At the r²SCAN level, Au₂Sr₃O₄ in P4̄2₁c, tetragonal shows a crystallographic density Dx of 7.03 g/cm³, a decomposition energy (negative if stable) of 61 meV atom⁻¹ and an E_coh per atom of 4.66 eV/atom.